When monoclinic Pd8Zn2P in C2/m is calculated with r²SCAN, the P-site bond length averaged over the 12 nearest neighbours is 2.749 Å.